Simulation summary

compound; symmetry; case; theory; remark; result
tetragonal Ti2MnIr; P4/mmm, no. 123; -; GGA-PBE; doubtful; electronic density of states near the Fermi level (within about 0.2 eV) 0.210 states/eV per atom
AgAlTe2; P-3m1; +3% biaxial strain in the (0001) plane; PW91; doubtful; electronic density of states near the Fermi level (within about 0.2 eV) 0.179 states/eV per atom
maldonite (Au2Bi); -; -; GGA-PBEsol; -; electronic density of states near the Fermi level (within about 0.2 eV) 0.224 states/eV per atom
orthorhombic MnVS4; Cmmm, no. 65; -; GGA-PBEsol; -; "electronic density of states near the Fermi level (within about 0.2 eV) 0.732 states/eV per atom; spin polarisation near the Fermi level -17.77 %; maximum local spin moment 1.604 Bohr magnetons"
cubic niobium(III) nitride; Fm-3m, no. 225; at 10 gigapascals; GGA-PBE; -; "electronic density of states near the Fermi level (within about 0.2 eV) 0.436 states/eV per atom; average Fermi velocity 8.918 10⁵ m/s"
tetragonal Sr2RuSnO6; I4/m, no. 87; +2.4% uniaxial deformation along [100]; vdW-DF-C09; not the ground state; "electronic density of states near the Fermi level (within about 0.2 eV) 0.410 states/eV per atom; spin polarisation near the Fermi level -98.72 %; maximum local spin moment 1.352 Bohr magnetons"
cubic PdAl; Pm-3m, no. 221; cell parameters taken from PdIn; GGA-PBE; -; "electronic density of states near the Fermi level (within about 0.2 eV) 0.389 states/eV per atom; average Fermi velocity 8.963 10⁵ m/s; G_VRH 17.06 GPa; Hill Young's modulus EH 44.49 GPa; elastic modulus C11 54.72 GPa; elastic modulus C12 29.47 GPa"
orthorhombic PtCu5; Cmmm, no. 65; +2% uniaxial deformation along [001]; r²SCAN; -; "electronic density of states near the Fermi level (within about 0.2 eV) 0.295 states/eV per atom; energy relative to the unstrained structure 1.598 meV per atom; σ (uniaxial, tension positive) 2.259 GPa"
cubic Mg2AgZn; Fm-3m, no. 225; at 8 gigapascals; GGA-PBEsol; -; "electronic density of states near the Fermi level (within about 0.2 eV) 0.253 states/eV per atom; average Fermi velocity 12.98 10⁵ m/s"
B1 cerium(III) nitride; -; -; DFT-LDA; -; "electronic density of states near the Fermi level (within about 0.2 eV) 0.982 states/eV per atom; average Fermi velocity 2.644 10⁵ m/s"
rock-salt yttrium monoantimonide; Fm-3m, no. 225; -; AM05; -; electronic density of states near the Fermi level (within about 0.2 eV) 0.150 states/eV per atom
trigonal Hf2TiSe4Te2; P3m1, no. 156; +0.8% (0001) biaxial strain; rev-vdW-DF2; doubtful; electronic density of states near the Fermi level (within about 0.2 eV) 0.202 states/eV per atom
full-Heusler MnFe2Si; -; -; WC; -; "electronic density of states near the Fermi level (within about 0.2 eV) 1.000 states/eV per atom; average Fermi velocity 1.301 10⁵ m/s; spin polarisation near the Fermi level 98.37 %; maximum local spin moment 2.352 Bohr magnetons"
Co2RuNi; Cmmm; -; GGA-PBE; -; "electronic density of states near the Fermi level (within about 0.2 eV) 1.377 states/eV per atom; average Fermi velocity 2.933 10⁵ m/s; spin polarisation near the Fermi level -17.81 %; maximum local spin moment 1.325 Bohr magnetons"
orthorhombic Ag6AlBi; Pmm2, no. 25; uniaxial [010] strain of +1.5%, laterally clamped; revPBE; -; electronic density of states near the Fermi level (within about 0.2 eV) 0.288 states/eV per atom
trigonal MnCoNi; P3m1, no. 156; (0001) in-plane biaxial strain of +3%, no out-of-plane cell relaxation; DFT-LDA; -; "electronic density of states near the Fermi level (within about 0.2 eV) 1.838 states/eV per atom; average Fermi velocity 2.309 10⁵ m/s; maximum local spin moment 0.002 Bohr magnetons"
hexagonal TaGaP; P-62m, no. 189; uniaxial [0001] strain of +1.5%, laterally clamped; r²SCAN; -; electronic density of states near the Fermi level (within about 0.2 eV) 0.451 states/eV per atom
monoclinic Hf3ZrC2N2; C2/m, no. 12; (001) in-plane biaxial strain of +2.4%, no out-of-plane cell relaxation; GGA-PBE; -; "electronic density of states near the Fermi level (within about 0.2 eV) 0.246 states/eV per atom; mean in-plane stress (negative in compression) 12.98 GPa"
tetragonal RuCoNiSi6; I4mm, no. 107; -; optB86b-vdW; -; electronic density of states near the Fermi level (within about 0.2 eV) 0.377 states/eV per atom
InGaSb2; Cm; -; r²SCAN; -; "electronic density of states near the Fermi level (within about 0.2 eV) 0.376 states/eV per atom; average Fermi velocity 9.506 10⁵ m/s"
hexagonal TiTaN2; P-6m2, no. 187; -; GGA-PBEsol; -; "electronic density of states near the Fermi level (within about 0.2 eV) 0.427 states/eV per atom; average Fermi velocity 3.963 10⁵ m/s"
ZrNbSe2Te2; P2/m; -; r2SCAN+SOC; -; electronic density of states near the Fermi level (within about 0.2 eV) 0.532 states/eV per atom
CsCl-type CuZr; -; -1.6% uniaxial deformation along [110]; r²SCAN; -; "electronic density of states near the Fermi level (within about 0.2 eV) 1.328 states/eV per atom; average Fermi velocity 3.050 10⁵ m/s"
TaWS4; -; 2D form, εxx = +4.5%, other strain components zero, x ∥ shortest lattice vector; GGA-PBE; -; "electronic density of states near the Fermi level (within about 0.2 eV) 0.379 states/eV per atom; energy relative to the unstrained structure 22.83 meV per atom; 2D uniaxial stress σ (positive in tension) 5.020 N/m"